The reaction SiH3CH3(g) → SiH2CH3* + H* (dissociative adsorption) at the two atoms of one dimer (bare Si and bare Si) on clean Ge(001)-(2×1) with a top layer of Si (in-plane supercell area 2.56 nm²) was studied in transition-state theory on HSE06-D3(BJ)//r²SCAN+rVV10 (remark: r2SCAN+rVV10 missed its lab check on barriers), where its common logarithm of the barrier-crossing frequency per free site, in s⁻¹, from the gas at 1 Torr and 300 °C equals 4.8, its common logarithm of the barrier-crossing frequency per free site, in s⁻¹, from the gas at 1 Torr and 400 °C equals 4.4, its common logarithm of the barrier-crossing frequency per free site, in s⁻¹, from the gas at 1 Torr and 500 °C equals 4.0, its log10 k (s⁻¹) for barrier crossing from the adsorbed state, 300 °C equals 9.8, its log10 k (s⁻¹) for barrier crossing from the adsorbed state, 400 °C equals 10.1 and its log10 k (s⁻¹) for barrier crossing from the adsorbed state, 500 °C equals 10.4.

An O atom (bonded to 3 Ga; to 2 Ga and 1 Zn without the defect; 2.01 Å from the defect) at an O vacancy (charge +2; the missing O was bonded to 1 Ga and 2 Zn; nearest metals Ga at 2.0 Å, Ga at 3.0 Å, Zn at 3.0 Å, Zn at 3.0 Å and Ga at 3.1 Å) in melt-quenched amorphous InGaZnO4 (quench rate 270 K/ps) was studied in DFT (r2SCAN) (remark: not checked against measurements; a learned potential made the glass; includes a lasting rearrangement of the glass; without the cell's charged background, about 0.2 eV higher per unit of positive charge; with the core hole its sign may differ), where its initial-state contribution to the O 1s binding energy shift from the average over O atoms in the defect-free film equals 0.96 eV and its O 1s binding energy shift in the initial-state approximation, relative to the same atom without the defect equals 0.40 eV.

Within PBE0-D3(BJ)/SMD//B3LYP-D4, the aqueous cleavage of the Sn-O bond of Sn(CH3)(OH)2-OSn(OH)2CH3 (a cluster model of a tin-oxo resist) by acid hydrolysis with H3O⁺ (3 additional explicit water molecules, 1 M etchant, hydrolysis) (remark: this method missed its lab check; no saddle was found, so a constrained structure stands in for it; includes the metal's uptake of water; the metal may hold too few waters; forms with a further bridge, which can be much lower, were left out) is found to have a ΔG(separated reactants → TS) at 25 °C for Sn–O rupture of -13.1 kJ mol⁻¹.

a 2-atom Co cluster adsorbed on Si(111) whose top Si atoms each carry one CH3 (unreacted on the surface) was studied in rev-vdW-DF2 (remark: the same calculation in r2SCAN+rVV10 missed its lab check; may include a change of the surface itself; an atom lies within the surface; a much lower form may have been missed; the flat form isn't level), where its energy of the heaped or upright form less the flat-lying form equals 4.53 eV.

Within DFT-PBEsol, the hcp Ti(0001) / L12 Al3Sc(111) junction (lowest layer listed first, 4 and 1 surface cells matched, strain within 0.8%, close-packed rows parallel) (remark: the same calculation in r2SCAN missed its lab check; an idealized interface) is found to have a work of adhesion of Al3Sc on Ti of 3.57 J m⁻².

Mo(NH2)I* → MoI* + NH2* on the Mo/N-terminated β-Mo2N(001) surface was studied in rev-vdW-DF2 (remark: this method missed its lab check; the program warned about an electronic state), where its forward activation barrier from the adsorbed reactant equals 1.16 eV.

Within LAK on r²SCAN geometries, an In atom (neighbours O at 2.10, 2.11, 2.16, 2.17 and 2.21 Å; nearest metal Zn at 3.37 Å; 5.11 Å from the defect) at an O vacancy (charge +1; the missing O was bonded to 3 In; nearest metals In at 2.1 Å, In at 2.2 Å, In at 2.3 Å, Ga at 3.0 Å and Ga at 3.4 Å) in amorphous oxide with a metal composition of In:Ga:Zn = 3:2:1 (remark: a learned potential made the glass; it may ionize in a larger cell; this form is never the stable one in HSE06) is found to have a l = 0 component of the spin population in the atom's PAW augmentation sphere of 0.003 electrons, a p-orbital spin population in the atom's PAW sphere of 0.001 electrons and a d contribution to the atomic spin moment inside the PAW sphere of 0.000 electrons.

Within PBEsol (partly with r²SCAN force constants) + T-matrix and Boltzmann transport, H incorporated on the As sublattice in zinc-blende aluminum arsenide (space group F-43m) (neutral, H relaxed off-center, resembling a vacancy-interstitial pair) (remark: the same calculation in r2SCAN missed its lab check) is found to have a lattice thermal conductivity at room temperature for a defect concentration of 1 × 10¹⁷ cm⁻³ of 70.2 W/m·K, a phononic thermal conductivity at room temperature with 1 × 10¹⁸ defects per cubic centimeter of 67.2 W/m·K, a lattice thermal conductivity (LTC) with 1 × 10^19 defects/cm^3 at room temperature of 50.4 W/m·K, a lattice thermal conductivity at room temperature for a defect concentration of 1 × 10²⁰ cm⁻³ of 21.8 W/m·K and a κph (T = 300 K, n_def = 1 × 10²¹ cm⁻³) of 7.23 W/m·K.

The (211) face of BaF2 (barium fluoride) (space group Fm-3m) (fluorite-type structure, 16.4 Å slab, relaxed in the 1×1 cell, cut between atomic planes 1.26 Å apart, with Ba and F outermost on both sides, for the outermost F atom) was studied in DFT (r2SCAN), where its atomic displacement along the outward surface normal from the bulk-truncated position equals 1.02 angstrom, its lateral atomic relaxation from the bulk-truncated position equals 3.04 angstrom, its Bader effective charge Q equals -0.86 e and its minimum F-Ba distance equals 2.509 angstrom.

Within HSE06//r²SCAN+rVV10, the removal of one surface atom as H2O(g) on pristine bixbyite-type In2O3(111) after adsorption of 4.5 H/nm² (1.78 nm² slab cell) (remark: not checked against measurements; a rebuilt layer, which a real surface needn't reach; an upper bound; electrons probably enter the slab's conduction band, so it's sensitive to the cell and method; its electronic state is in doubt) is found to have an E_rem, lowest value among the sites found, any ligands sourced from the surface of 1.23 eV.

the aqueous conversion of [Si(C3H2O4)(C3H3O4)(OH)(H2O)2] (octahedral, singlet, ligand bound by 3 carboxyl O, protonated at carboxyl O) to [Si(C3H2O4)2(H2O)2] (octahedral, singlet, ligand bound by 4 carboxyl O) (balanced by liquid water; ligand, in any protonation state: malonate) was studied in PBE0-D3(BJ)/SMD//B3LYP-D4 with no outer waters (remark: not checked against measurements), where its Gibbs energy change under standard-state conditions at 25 °C equals -5.7 kJ mol⁻¹.

A C atom (in C2H5; bonded to 2 H and C, and to Si of the surface) of reacted AlEt3 (split into C4H10Al (on O) and C2H5 (on Si)) on dehydrated a-SiO2 (strained, exposed Si sites, 1.4 free OH nm⁻²) (adsorbate coverage of 0.69 per nm²) was studied in PBEsol ΔSCF on r²SCAN+rVV10 geometries (remark: its lab check passed, but had no case like this; one small patch, and a learned potential made the glass; the surface is metastable, as it has a lower form; other products may be lower), where its C 1s BE (vs. E_vac of the adsorbate-free surface, one-point calibration to experiment) equals 290.33 eV.